DFT results

Q: What does r2SCAN+rVV10 give for the band of the umbrella of CH3 bonded to Mg and Si (one mode per cell) at the reacting site after the step SiMe3(NMe2) → SiMe3* + NMe2* on bare MgO(100) surface with no adsorbates (slab model with a cell area of 1.4 nm²) (remark: such values missed their lab check in r2SCAN+rVV10; the product may have lower forms)?
A: The harm. freq. is 1245 cm⁻¹ and the harmonic freq. (deuterated, H → D) is 976 cm⁻¹.

Task: estimate the HSE06 result for interstitial H in a non-crystalline In-W-Zn mixed oxide (In:W:Zn = 3:1:2 by moles of metal) (4-site average, hydroxyl O surrounded by 2 In and 1 Zn) (remark: a learned potential made the glass; not checked against measurements).
Answer: lowest single-hop barrier for proton transfer to another O, charge +1 0.77 eV